Calculations on Hf2 Mg3 (112̄0) (space group R3̄m, #166) (11.1 Å thin film) with hybrid DFT (HSE06) yield an electron work function of 3.33 eV.
Calculations on Ga3 Mn1 Y2 (101̄0) (space group P6₃/mmc, #194) (14.3 Å thin film) with r2SCAN+rVV10 yield an electron work function of 3.10 eV.
With DFT-PBEsol, we obtain for Mn3 Rh1 (111) (space group Pm3̄m, #221) (8.2 Å thin film) an electron work function of 5.10 eV.
Calculations on Pd1 Ti5 (100) (space group Cmmm, #65) (8.7 Å thin film) with SG4 yield an electron work function of 4.14 eV.
With rev-vdW-DF2, we obtain for C4 Mo1 Ti3 (112̄0) (space group R3̄m, #166) (6.1 Å thin film) an electron work function of 3.95 eV.
With DFT (LDA), we obtain for a (010)-cut slab of Mo2 V1 (t_film ≈ 11 Å, surface ∥ parent {110}_cubic) an electron work function of 4.83 eV.
Calculations on Mn1 Mo1 Nb1 Ta1 (110) (space group P4mm, #99) (8.8 Å thin film) with MS0 (remark: doubtful: the cells may be in different spin or electronic states, so their differences needn't come from the stated change) yield an electron work function of 4.52 eV.
With DFT (r2SCAN), we obtain for Ca1 Ga4 (010) (space group C2/m, #12) (12.1 Å thin film) an electron work function of 3.99 eV.
With MS1, we obtain for As1 Hf1 P1 Zr1 (112̄0) (space group P6̄m2, #187) (9.2 Å thin film) an electron work function of 3.82 eV.
With DFT-PBEsol, we obtain for the (110) surface of Ti2Pd2AlSb (space group I-42d) (4.3 Å film) an electron work function of 4.20 eV.
Calculations on N2 Zr3 (0001) (space group R3̄c, #167) (10.4 Å thin film) with DFT-PBEsol yield an electron work function of 4.49 eV.
With r2SCAN+SOC, we obtain for the (10-10) surface of CaIr2RhAl4 (space group R-3m) (6.1 Å film) an electron work function of 3.05 eV.
Calculations on Cr1 Nb4 Si3 (101) (space group I4/mcm, #140) (4.4 Å thin film) with DFT-PBEsol yield an electron work function of 4.24 eV.
With HSE06+D3(BJ), we obtain for a 2D sheet of Mo1 Se4 Ti1 (space group Cm, #8) (2 layers thick) an electron work function of 5.94 eV.
Calculations on Sn2 V1 (100) (space group I4/mcm, #140) (10.0 Å thin film) with BEEF-vdW yield an electron work function of 4.60 eV.
Calculations on B2 Mo1 Sc1 (010) (space group Amm2, #38) (8.1 Å thin film) with DFT-PBEsol yield an electron work function of 3.60 eV.
Calculations on B1 Pd2 (010) (space group Pnnm, #58) (7.6 Å thin film) with optB88-vdW yield an electron work function of 4.63 eV.
Calculations on As1 Mn2 Sb1 (112̄0) (space group P6̄m2, #187) (5.6 Å thin film) with DFT-PBEsol yield an electron work function of 4.52 eV.
Calculations on a (001)-cut slab of Mg1 Sr1 Zn1 (with a thickness of about 8 Å, orientation given in the ordered crystal's own axes) with DFT-PBEsol yield an electron work function of 2.36 eV.
Calculations on a (10-10) film of MgPd3Cu2 (about 7 Å thick ({211} on the underlying cubic axes), with Ni for the outermost Cu) with hybrid DFT (HSE06) (remark: doubtful) yield an electron work function of 4.60 eV.
With hybrid DFT (HSE06), we obtain for Ag1 Ir1 La2 (101̄0) (space group R3̄m, #166) (12.1 Å thin film) (remark: doubtful: the cells may differ in a second way, such as a distortion that only some of them made, so their differences needn't come from the stated change) an electron work function of 2.72 eV.
With DFT (r2SCAN), we obtain for a (100)-cut slab of Fe1 Ni1 Pt1 (thickness ≈ 8 Å, indices referred to the ordered cell, Co substituted for the outermost Fe) an electron work function of 5.02 eV.
With r2SCAN+rVV10, we obtain for Mg1 Sc2 Sn2 (100) (space group P4/mbm, #127) (11.1 Å thin film) an electron work function of 3.43 eV.
Calculations on Co3 Ge1 Hf2 (101̄0) (space group P6₃/mmc, #194) (12.9 Å thin film) with optPBE-vdW yield an electron work function of 4.24 eV.